Cu adsorbed on free-standing monolayer 1T-SnS2
functional: r2SCAN+rVV10
remark: such values missed their lab check
transition level ε(+2/+1) measured from the VBM: -0.77 eV
transition level ε(+2/+1) measured down from the CBM: 2.73 eV
vacuum-referenced (+2/+1) charge transition level: -7.89 eV
transition level ε(+1/0) measured from the VBM: 1.22 eV
transition level ε(+1/0) measured down from the CBM: 0.74 eV
vacuum-referenced (+1/0) charge transition level: -5.90 eV

zinc-blende SiGe (F-43m), interstitial Fe, an ordered alloy, net spin 3 μB at charge +1 and 2 μB at charge 0
functional: HISS
remark: this method missed its lab check
transition level ε(+1/0) measured from the VBM: 1.11 eV
transition level ε(+1/0) measured down from the CBM: 0.24 eV

zinc-blende GaP (F-43m), B on P's site
functional: r2SCAN with HSE06 band edges
transition level ε(−1/−2) measured from the VBM: 0.54 eV
transition level ε(−1/−2) measured down from the CBM: 1.72 eV

Zn2SnO4 (P4122), Sb on Zn's site, on the 4c site with 4 O neighbours at a mean 1.99 Å
functional: r2SCAN with HSE06 band edges
remark: a charge may not be stable; the host's gap may be too narrow
transition level ε(+2/+1) measured from the VBM: 1.77 eV
transition level ε(+2/+1) measured down from the CBM: 1.50 eV

In_Se defect in a free-standing 2H-MoSe2 monolayer
functional: dielectric-dependent range-separated hybrid r2SCAN
remark: such values missed their lab check
transition level ε(+1/0) measured from the VBM: 0.79 eV
transition level ε(+1/0) measured down from the CBM: 1.65 eV
vacuum-referenced (+1/0) charge transition level: -5.20 eV
transition level ε(0/−1) measured from the VBM: 1.69 eV
transition level ε(0/−1) measured down from the CBM: 0.74 eV
vacuum-referenced (0/-1) charge transition level: -4.29 eV

Se on In's site in free-standing monolayer InSe
functional: HSE06
remark: such values missed their lab check
transition level ε(+1/0) measured from the VBM: 0.65 eV
transition level ε(+1/0) measured down from the CBM: 1.62 eV
vacuum-referenced (+1/0) charge transition level: -5.79 eV
transition level ε(0/−1) measured from the VBM: 1.12 eV
transition level ε(0/−1) measured down from the CBM: 1.15 eV
vacuum-referenced (0/-1) charge transition level: -5.32 eV

β-Si3N4, C substitutional on N, 3-fold Si-coordinated N site, mean distance 1.74 Å, total magnetic moment 1 μB for q = 0 and 0 μB for q = -1, metastable configuration for q = 0
functional: DD-r2SCAN
transition level ε(0/−1) measured from the VBM: 2.62 eV
transition level ε(0/−1) measured down from the CBM: 4.33 eV

sapphire (Al2O3), Re substitutional on Al
functional: r2SCAN with HSE06 band edges
remark: spin-orbit coupling matters here, and is left out; less sure for a partly filled d or f shell; the host's gap may be too narrow
transition level ε(−1/−2) measured from the VBM: 7.19 eV
transition level ε(−1/−2) measured down from the CBM: 0.92 eV

A-type La2O3, N substitutional on O, Wyckoff 1a site, coordinated by 6 La and 6 O, mean neighbour distance 2.94 Å
functional: DD-RSH-CAM
remark: r2SCAN misplaces the host's 4f levels; the host's gap may be too wide; this method missed its lab check
transition level ε(+3/+2) measured from the VBM: 2.46 eV
transition level ε(+3/+2) measured down from the CBM: 3.83 eV
transition level ε(0/−1) measured from the VBM: 3.16 eV
transition level ε(0/−1) measured down from the CBM: 3.12 eV

2H-WS2, Er substitutional on W
functional: DD-RSH-CAM
remark: a charge may not be stable; this method missed its lab check; 4f levels left out
transition level ε(−2/−3) measured from the VBM: 1.57 eV
transition level ε(−2/−3) measured down from the CBM: 0.05 eV

Sc_Mo defect in a free-standing 2H-MoS2 monolayer
functional: HSE06
remark: such values missed their lab check
transition level ε(+1/0) measured from the VBM: -0.02 eV
transition level ε(+1/0) measured down from the CBM: 2.24 eV
vacuum-referenced (+1/0) charge transition level: -6.39 eV
transition level ε(0/−1) measured from the VBM: 1.03 eV
transition level ε(0/−1) measured down from the CBM: 1.19 eV
vacuum-referenced (0/-1) charge transition level: -5.35 eV

4H-SiC (P63mc), N interstitial defect, lowest formation energy configuration for each q
functional: DD-r2SCAN
remark: not checked against measurements
transition level ε(+1/0) measured from the VBM: 0.93 eV
∂(ε(+1/0) − E_VBM)/∂P: 6 meV/GPa
shift per unit pressure of the (+1/0) trap depth measured from the conduction band edge, E_C − E_T: -3 meV/GPa

an adatom of S on free-standing monolayer 2H-WSe2
functional: rev-vdW-DF2
remark: the same atoms are lower as another defect; such values missed their lab check
transition level ε(0/−1) measured from the VBM: 1.84 eV
transition level ε(0/−1) measured down from the CBM: -0.24 eV
vacuum-referenced (0/-1) charge transition level: -3.47 eV

Al1 N1, C substitutional on N, μ_tot(q = +5) = 0 μB, μ_tot(q = +4) = 1 μB, q = +4 in a metastable atomic configuration
functional: DD-r2SCAN
remark: it has rearranged away from the named sites; an unsure charge correction
transition level ε(+5/+4) measured from the VBM: 0.84 eV
transition level ε(+5/+4) measured down from the CBM: 5.81 eV

c-BAs, Li interstitial defect
functional: HSE06 + a hydrogenic model with r2SCAN's band mass
remark: a lower state may be missing; this method missed its lab check
transition level ε(+1/0) measured from the VBM: 1.78 eV
transition level ε(+1/0) measured down from the CBM: 0.05 eV

Ga1 In1 O4 Zn1 (R3m), Mn substitutional on Zn
functional: DD-RSH-CAM
remark: less sure for a partly filled d or f shell; the host's gap may be too wide; this method missed its lab check
transition level ε(+3/+2) measured from the VBM: 0.59 eV
transition level ε(+3/+2) measured down from the CBM: 3.88 eV
transition level ε(+2/+1) measured from the VBM: 0.96 eV
transition level ε(+2/+1) measured down from the CBM: 3.51 eV
transition level ε(+1/0) measured from the VBM: 2.70 eV
transition level ε(+1/0) measured down from the CBM: 1.76 eV

divacancy on the sulfur sublattice within a single atomic plane of free-standing puckered SnS (monolayer)
functional: r2SCAN+rVV10
remark: the same atoms are lower as another defect; such values missed their lab check
transition level ε(0/−1) measured from the VBM: 1.40 eV
transition level ε(0/−1) measured down from the CBM: 0.47 eV
vacuum-referenced (0/-1) charge transition level: -3.55 eV

monoclinic ZrO2 (P21/c), interstitial Ru
functional: r2SCAN with HSE06 band edges
remark: a lower state may be missing; less sure for a partly filled d or f shell; the host's gap may be too narrow
transition level ε(+2/+1) measured from the VBM: 2.72 eV
transition level ε(+2/+1) measured down from the CBM: 2.49 eV
transition level ε(+1/0) measured from the VBM: 3.61 eV
transition level ε(+1/0) measured down from the CBM: 1.60 eV
transition level ε(0/−2) measured from the VBM: 4.46 eV
transition level ε(0/−2) measured down from the CBM: 0.74 eV

Al7 Ga1 N8 (Cm), Ni substitutional on Al, ordered alloy, Wyckoff position 2a, coordinated by 4 N at an average distance of 1.90 Å
functional: HSE06
remark: less sure for a partly filled d or f shell; the host's gap may be too narrow; this method missed its lab check
transition level ε(+1/0) measured from the VBM: 0.12 eV
transition level ε(+1/0) measured down from the CBM: 5.11 eV
transition level ε(0/−1) measured from the VBM: 2.09 eV
transition level ε(0/−1) measured down from the CBM: 3.14 eV
transition level ε(−1/−2) measured from the VBM: 4.69 eV
transition level ε(−1/−2) measured down from the CBM: 0.54 eV

bixbyite Y2O3, Zn substitutional on Y, Wyckoff position 24d, coordinated by 6 O at an average distance of 2.28 Å
functional: HSE06
remark: the host's gap may be too narrow; not checked against measurements
transition level ε(+2/+1) measured from the VBM: 0.90 eV
transition level ε(+2/+1) measured down from the CBM: 4.75 eV
transition level ε(+1/−1) measured from the VBM: 1.18 eV
transition level ε(+1/−1) measured down from the CBM: 4.47 eV

wurtzite CdS (P63mc), In substitutional on Cd
functional: r2SCAN+rVV10 with HSE06 band edges + a hydrogenic model with r2SCAN's band mass
remark: this method missed its lab check
transition level ε(+1/0) measured from the VBM: 2.20 eV
transition level ε(+1/0) measured down from the CBM: 0.03 eV
experiment: CdS (P63mc): defect level below the conduction band = 0.03 eV (for In, donor, on Cd site), defect level below the conduction band = 0.03 eV (for In, donor)

Si, Ir interstitial defect, lowest formation energy configuration for each q
functional: r²SCAN
remark: the spin is unsure
transition level ε(+1/0) measured from the VBM: 0.09 eV
∂(ε(+1/0) − E_VBM)/∂P: -12 meV/GPa
shift per unit pressure of the (+1/0) trap depth measured from the conduction band edge, E_C − E_T: -6 meV/GPa
experiment: Si (Fd-3m): defect level below the conduction band = 0.16 eV (for Ir, donor, interstitial, tentative assignment)

Ga1 N1, F interstitial defect neighboring a Ge substitutional on Ga, lowest formation energy configuration for each q
functional: DD-r2SCAN
remark: the pair may not be bound; not checked against measurements
transition level ε(+2/0) measured from the VBM: 0.32 eV
∂(ε(+2/0) − E_VBM)/∂P: -15 meV/GPa
shift per unit pressure of the (+2/0) trap depth measured from the conduction band edge, E_C − E_T: 53 meV/GPa

atomic Zn incorporated interstitially in silicon-rich a-SiN:H ([H] = 13 at.%), energetically preferred site of each cell, arithmetic mean over cells
functional: r2SCAN+rVV10 on r2SCAN geometries
remark: not checked against measurements; the glass is a bond-switching model
transition level ε(+2/0) measured from the VBM: 0.37 eV

Hf1 O4 Zr1 (Pc), H interstitial defect neighboring a C substitutional on O, alloy with ordered site occupancies, energetically preferred defect structure taken separately for each charge
functional: DD-r2SCAN
remark: its two charges lie on unlike sites or axes; not checked against measurements
transition level ε(−1/−3) measured from the VBM: 5.24 eV
∂(ε(-1/-3) − E_VBM)/∂P: 14 meV/GPa
shift per unit pressure of the (-1/-3) trap depth measured from the conduction band edge, E_C − E_T: 0 meV/GPa

Mg-for-Ga substitution in a freestanding monolayer of GaSe
functional: rev-vdW-DF2
remark: such values missed their lab check
transition level ε(+1/0) measured from the VBM: 0.07 eV
transition level ε(+1/0) measured down from the CBM: 1.79 eV
vacuum-referenced (+1/0) charge transition level: -5.95 eV
transition level ε(0/−1) measured from the VBM: 0.75 eV
transition level ε(0/−1) measured down from the CBM: 1.11 eV
vacuum-referenced (0/-1) charge transition level: -5.27 eV

C (Fd-3m), substitutional Er atom
functional: G0W0@r2SCAN + r2SCAN relaxation energies
remark: not converged with the cell's size; an unsure finite-size correction; the host's gap may be too narrow; a doubtful quasiparticle; not checked against measurements; 4f levels left out
transition level ε(+2/+1) measured from the VBM: 0.49 eV

cubic SrTiO3 (Pm-3m), interstitial Ta
functional: r2SCAN with HSE06 band edges + a polaron self-interaction correction
remark: a lower state may be missing; spin-orbit coupling matters here, and is left out; less sure for a partly filled d or f shell; an unsure finite-size correction; the host's gap is unsure
transition level ε(+5/+4) measured from the VBM: 3.16 eV
transition level ε(+5/+4) measured down from the CBM: 0.17 eV

As on N's site in free-standing monolayer h-BN
functional: r2SCAN+rVV10 with spin–orbit coupling
remark: such values missed their lab check
transition level ε(0/−1) measured from the VBM: 5.21 eV
vacuum-referenced (0/-1) charge transition level: -0.83 eV

zinc-blende BP (F-43m), Zn substitutional on B
functional: HSE06
remark: not checked against measurements
transition level ε(0/−1) measured from the VBM: 0.46 eV
transition level ε(0/−1) measured down from the CBM: 1.50 eV

an adatom of Fe on free-standing monolayer phosphorene
functional: dielectric-dependent range-separated hybrid r2SCAN
remark: depends on the cell's size; the same atoms are lower as another defect; such values missed their lab check
transition level ε(0/−1) measured from the VBM: 1.90 eV
transition level ε(0/−1) measured down from the CBM: 0.25 eV
vacuum-referenced (0/-1) charge transition level: -3.86 eV

β-Ga2O3, Ti substitutional on Ga neighboring a C substitutional on O, lowest formation energy configuration for each q
functional: DD-r2SCAN
remark: the pair may not be bound; its two charges lie on unlike sites or axes; not checked against measurements
transition level ε(+3/+1) measured from the VBM: 2.60 eV
∂(ε(+3/+1) − E_VBM)/∂P: -7 meV/GPa
shift per unit pressure of the (+3/+1) trap depth measured from the conduction band edge, E_C − E_T: 52 meV/GPa